{"compound": "rhombohedral Sn2Ge2STe3", "space_group": "#160", "system": "neutral point defect V(Sn) (3-fold site), periodic cell with 32 atoms", "method": "DFT (PBEsol)", "calculated widest gap near the Fermi level [eV]": 0.270, "calculated gap between filled and empty levels [eV]": 0.000}
{"compound": "β-beryllium oxide", "system": "point defect Se(Be), 6.25% Se-doped", "expt.": "undoped BeO (P63mc): band gap = 10.6 eV", "method": "hybrid DFT (HSE06)", "calculated widest gap near the Fermi level [eV]": 3.261, "calculated gap between filled and empty levels [eV]": 3.261}
{"compound": "CuAu-ordered CuAlSe2", "space_group": "P-4m2", "system": "Pb substituting for Cu, 1 in 8", "expt.": "undoped CuAlSe2 (I-42d): band gap = 2.7 eV", "method": "HSE06+D3(BJ)", "calculated widest gap near the Fermi level [eV]": 1.512, "calculated gap between filled and empty levels [eV]": 0.000}
{"compound": "Mg2HgZn2Se5", "space_group": "Cm", "system": "neutral Zn vacancy (site 1 of 2), 30-atom cell", "method": "hybrid DFT (HSE06)", "calculated widest gap near the Fermi level [eV]": 1.347, "calculated gap between filled and empty levels [eV]": 0.000, "net spin moment of the cell [μB]": 2, "largest spin moment on one atom [μB]": 0.357}